Computed values

r2SCAN+rVV10 run on Na2AlO2 in R-3m finished: volume per atom = 12.4 Å³/atom
r2SCAN+rVV10 run on Ba2BiSbF2 in P-4m2, #115 finished: E_form = -2.46 eV per atom
r2SCAN, from the Fermi surface run on CsNb3Sn5 in P6/mmm, #191 finished: ⟨ω_p⟩ = 3.72 eV
r2SCAN+rVV10 run on Sr2PtGaGe2 in P3m1, #156 finished: E_form = -0.79 eV per atom